First-principles data

crystal & system & method & remark & log10(k/s⁻¹) at 25 °C, with the molecule already next to the bond \\
\hline
borophosphosilicate glass with three B and two P to 14 Si (modelled as Si28B6P4O75) & reaction Si-O + NH3 → Si-NH2 + H-O of one molecule with one Si-O bond, at one 1.64 Å bond picked as typical, with the attacked Si bonded to 4 O, and the leaving O to 2 Si at an angle of 128° to the bond & transition-state theory on r²SCAN+rVV10 & not checked against measurements; the glass is a bond-switching model; other bonds change too; may be several orders of magnitude too high; includes the molecule's move from another atom, where it may react more easily; rough, as the saddle's unstable mode wasn't resolved; no tunnelling or back reaction & -29.9 \\